Calculated properties

formula  symmetry  case  theory  remark  result
beta-Si$_{3}$N$_{4}$  P6$_{3}$/m, #176  H–B defect pair (H$_{i}$–B$_{Si}$), net spin 0 μB at charge 0 and 1 μB at charge -1, in a metastable form at charge -1  HISS  it has rearranged away from the named sites; one charge is never the lowest (negative U); such values missed their lab check  relaxation energy (charge 0, from the geometry of charge -1) 1.62 eV; relaxation energy (charge -1, from the geometry of charge 0) 1.19 eV
m-HfO$_{2}$  -  H–H defect pair (H$_{i}$–H$_{i}$), net spin 0 μB at charge 0 and 1 μB at charge -1  HISS  one charge is never the lowest (negative U); from an extrapolated curve; such values missed their lab check  relaxation energy (charge -1, from the geometry of charge 0) 1.33 eV
alpha-quartz SiO$_{2}$  -  Br at the O position (BrO), net spin 0 μB at charge +1 and 1 μB at charge 0  DD-r2SCAN  from an extrapolated curve; such values missed their lab check  relaxation energy (charge 0, from the geometry of charge +1) 4.36 eV
zinc blende Si$_{0.5}$Ge$_{0.5}$  F$\bar{4}$3m, #216  vacancy–Ga defect pair (VSi–GaSi), an ordered alloy, net spin 0 μB at charge +1 and 1 μB at charge 0  r2SCAN meta-GGA  the same atoms are lower as another defect; one charge would lose its carrier to a band; such values missed their lab check  relaxation energy (charge +1, from the geometry of charge 0) 0.05 eV; Huang Rhys factor (charge +1, from the geometry of charge 0) 7.7; effective phonon energy (charge +1, along the +1/0 configuration coordinate) 6 meV; relaxation energy (charge 0, from the geometry of charge +1) 0.08 eV; Huang Rhys factor (charge 0, from the geometry of charge +1) 12; effective phonon energy (charge 0, along the +1/0 configuration coordinate) 6 meV
4H-SiC  -  Rh at the Si position (RhSi), on the hexagonal site of Si, net spin 1 μB at charge 0 and 2 μB at charge -1  DD-r2SCAN  such values missed their lab check  relaxation energy (charge 0, from the geometry of charge -1) 0.32 eV; Huang Rhys factor (charge 0, from the geometry of charge -1) 4.4; effective phonon energy (charge 0, along the 0/-1 configuration coordinate) 62 meV; relaxation energy (charge -1, from the geometry of charge 0) 0.33 eV; Huang Rhys factor (charge -1, from the geometry of charge 0) 4.4; effective phonon energy (charge -1, along the 0/-1 configuration coordinate) 64 meV
alpha-Al$_{2}$O$_{3}$  -  Br at the O position (BrO), net spin 2 μB at charge +3 and 1 μB at charge +2  HISS  one charge is never the lowest (negative U); the spin is unsure; such values missed their lab check  relaxation energy (charge +3, from the geometry of charge +2) 1.50 eV; Huang Rhys factor (charge +3, from the geometry of charge +2) 28; effective phonon energy (charge +3, along the +3/+2 configuration coordinate) 46 meV; relaxation energy (charge +2, from the geometry of charge +3) 1.69 eV; Huang Rhys factor (charge +2, from the geometry of charge +3) 30; effective phonon energy (charge +2, along the +3/+2 configuration coordinate) 50 meV
wurtzite GaN  -  vacancy–As defect pair (VGa–AsN), net spin 0 μB at charge -1 and 1 μB at charge -2  r2SCAN meta-GGA  the same atoms are lower as another defect; one charge is never the lowest (negative U); such values missed their lab check  relaxation energy (charge -1, from the geometry of charge -2) 0.47 eV; Huang Rhys factor (charge -1, from the geometry of charge -2) 14; effective phonon energy (charge -1, along the -1/-2 configuration coordinate) 27 meV; relaxation energy (charge -2, from the geometry of charge -1) 0.54 eV; Huang Rhys factor (charge -2, from the geometry of charge -1) 16; effective phonon energy (charge -2, along the -1/-2 configuration coordinate) 28 meV
InGaZnO$_{4}$  P2/m, #10  N at the O position (NO), with its cations ordered, on the O site with 2 Ga + 2 Zn neighbours at a mean 1.99 Å, net spin 2 μB at charge +1 and 1 μB at charge 0, in a metastable form at charge 0  r2SCAN meta-GGA  one charge is never the lowest (negative U); from an extrapolated curve; such values missed their lab check  relaxation energy (charge +1, from the geometry of charge 0) 0.53 eV; Huang Rhys factor (charge +1, from the geometry of charge 0) 13
diamond cubic Si  Fd-3m  interstitial B, net spin 0 μB at charge +1 and 1 μB at charge 0  DD-r2SCAN  one charge is never the lowest (negative U); from an extrapolated curve; such values missed their lab check  relaxation energy (charge 0, from the geometry of charge +1) 0.67 eV; Huang Rhys factor (charge 0, from the geometry of charge +1) 31
m-ZrO$_{2}$  -  H interstitial (H$_{i}$), net spin 1 μB at charge 0 and 0 μB at charge -1, in a metastable form at charge 0  DD-r2SCAN  one charge is never the lowest (negative U); such values missed their lab check  relaxation energy (charge 0, from the geometry of charge -1) 1.67 eV; Huang Rhys factor (charge 0, from the geometry of charge -1) 41; effective phonon energy (charge 0, along the 0/-1 configuration coordinate) 37 meV; relaxation energy (charge -1, from the geometry of charge 0) 1.99 eV; Huang Rhys factor (charge -1, from the geometry of charge 0) 38; effective phonon energy (charge -1, along the 0/-1 configuration coordinate) 49 meV
monoclinic Ga$_{2}$O$_{3}$  -  C at the O position (CO), on the O site with 3 Ga neighbours at a mean 1.91 Å, net spin 1 μB at charge +3 and 0 μB at charge +2, in a metastable form at charge +2  r2SCAN meta-GGA  it has rearranged away from the named sites; one charge is never the lowest (negative U); a lower electronic state was found; such values missed their lab check  relaxation energy (charge +3, from the geometry of charge +2) 1.45 eV; Huang Rhys factor (charge +3, from the geometry of charge +2) 54; effective phonon energy (charge +3, along the +3/+2 configuration coordinate) 23 meV; relaxation energy (charge +2, from the geometry of charge +3) 1.49 eV; Huang Rhys factor (charge +2, from the geometry of charge +3) 39; effective phonon energy (charge +2, along the +3/+2 configuration coordinate) 34 meV